Formula & Symmetry & System & Functional & Remark & Smallest-magnitude principal value of the ¹⁷⁷Hf hyperfine tensor [MHz] & ¹⁷⁷Hf A-tensor eigenvalue of intermediate magnitude [MHz] & Largest-magnitude principal value of the ¹⁷⁷Hf hyperfine tensor [MHz] \\
\hline
monoclinic HfO2 & P21/c & N on O's site next to N on O's site, charge +2, spin 1, on the O site with 3 Hf at a mean 2.08 Å and the O site with 3 Hf at a mean 2.08 Å, about C1 symmetry, nucleus: Hf with 5 O at 2.01 to 2.16 Å and 2 N at 2.22 to 2.35 Å, 2.22 Å from the atom with the most spin & HSE06 hybrid DFT & the isotropic part lacks core polarization & -6.12 & -20.0 & -21.0 \\